When Ca₄TeSF₄ in Cmmm is calculated with B3PW91, the calculated min. direct gap is 4.036 eV and the 50th-percentile optical transition energy is 7.279 eV.